DFT results

According to DFT-r2SCAN, SrLuCuSe3 (space group Cmcm) has a hole effective mass along a of 0.46 m0, a hole effective mass along c of 0.94 m0 and a hole mass along the b-axis of 1.8 m0.
According to DFT-r2SCAN, BaNiGa (space group P2_13) has a mean Bader basin volume V_Bader of Ba of 28.3 Å3, a mean Bader basin volume V_Bader of Ni of 21.3 Å3 and a mean Bader basin volume V_Bader of Ga of 24.1 Å3.
At the r²SCAN+U level, CoRhF6 (space group P-1) shows a C44 of 51.1 GPa, a C55 of 48.1 GPa, a C66 of 36.0 GPa, a C14 of -23.2 GPa, a C15 of -3.9 GPa and a C16 of 0.7 GPa.
At the DFT-HSE06 level, Li2AgAsSe4 (space group I-4) shows a calculated band gap of 1.87 eV.